Calculations on ordered In0.5Ga0.5S (Pmn2_1, No. 31) with PET-OMAD-S (machine-learned potential) yield a ΔHf of -0.6 eV atom⁻¹.
Calculations on HfTiCN (P3m1, No. 156) (m/n superlattice, m = 1, n = 1) with MACE-MPA-0 (machine-learned potential) yield a ΔHf of -1.3 eV atom⁻¹.